According to r²SCAN, ScTiAu2 in Pmm2 (1 + 1 superlattice) (remark: doubtful) has a Debye temperature derived from elastic moduli of 220.6 K. At the vdW-DF2 level, HfTiFe3As2 in R3m (1 + 1 superlattice) shows a hole eff. mass (directional harmonic avg.) of 0.466 m_0.